Simulation summary

We ran r²SCAN on Al migration by the interstitial mechanism in HfO2 (monoclinic, charge +3) (remark: this method missed its lab check) and found that its (1 0 0) in-plane migration barrier is 2.44 eV. When Sr vacancy in SrNb2O6 (P21/c) (in the growth that favours it most) is calculated with r2SCAN with HSE06 band edges, the ΔEf(q = +4) with the Fermi energy at the VBM is -0.57 eV, the ΔEf(q = +3) with the Fermi energy at the VBM is -0.26 eV, the ΔEf(q = +2) with the Fermi energy at the VBM is 0.80 eV, the ΔEf(q = +1) with the Fermi energy at the VBM is 2.04 eV and the ΔEf(q = -2) with the Fermi energy at the VBM is 6.48 eV.